Simulation summary

Y3N2 (R-3m), (01-15) face; r2SCAN+rVV10; surface energy γ 1.22 J m⁻²
Ga2Pd2Sr (P4/nmm), (102) face; r2SCAN meta-GGA; surface energy γ 1.00 J m⁻²
InGd3O6 (R-3), (0001) face; r2SCAN meta-GGA; surface energy γ 1.33 J m⁻²
WTaB (P4/mbm), (001) face; r2SCAN meta-GGA; surface energy γ 2.98 J m⁻²
BaMo3O10 (barium trimolybdate) (P2_1/c), (101) face; r2SCAN+U; surface energy γ 0.35 J m⁻²
RuMgLaBaO6 (F-43m), (100) face; r2SCAN meta-GGA (remark: perhaps lowered by a distortion); surface energy γ 1.32 J m⁻²
Zr2HfSi2 (P4/mbm), (221) face; r2SCAN meta-GGA; surface energy γ 2.16 J m⁻²
Co2Er3Ge4 (C2/m), (20-3) face; r2SCAN meta-GGA; surface energy γ 1.24 J m⁻²
Ca3Au2Bi (Pnma), (201) surface; r2SCAN+rVV10; surface energy γ 0.81 J m⁻²
BeZnO2 (Pna2_1), (110) face; r2SCAN meta-GGA; surface energy γ 1.33 J m⁻²
BaSnSb2 (I4/mcm), (100) surface; r2SCAN+rVV10; surface energy γ 0.59 J m⁻²
Li2NiF4 (dilithium nickel tetrafluoride) (Imma), (101) face; r2SCAN+U; surface energy γ 0.57 J m⁻²
Cd5Te4S (Imm2), (100) surface; r2SCAN+rVV10; surface energy γ 0.38 J m⁻²
Ta3Te2 (I4/mmm), (001) face; r2SCAN+D4; surface energy γ 0.19 J m⁻²
ZnSr2SbP (P-6m2), (11-20) face; r2SCAN meta-GGA; surface energy γ 0.20 J m⁻²
Al2Ag2SeS3 (C2), (110) face; r2SCAN meta-GGA; surface energy γ 0.50 J m⁻²
Ti2NbSn (Fm-3m), (111) surface; r2SCAN meta-GGA; surface energy γ 2.01 J m⁻²
ZnLaPO (P4/nmm), (102) face; r2SCAN meta-GGA; surface energy γ 0.71 J m⁻²
α-cristobalite gallium(III) phosphate, (011) face; r2SCAN meta-GGA; surface energy γ 0.92 J m⁻²
SnPb2Au (I-42m), (110) face; r2SCAN+rVV10; surface energy γ 0.54 J m⁻²
In2Ir2Ac (I4/mmm), (213) face; r2SCAN+rVV10; surface energy γ 1.35 J m⁻²
In4BaSe7 (Pc), (001) face; r2SCAN+rVV10 (remark: perhaps lowered by a distortion); surface energy γ 0.52 J m⁻²
Pt8Zr (I4/mmm), (301) face; r2SCAN meta-GGA; surface energy γ 1.81 J m⁻²
TcNb8 (I4/mmm), (301) face; r2SCAN meta-GGA; surface energy γ 2.36 J m⁻²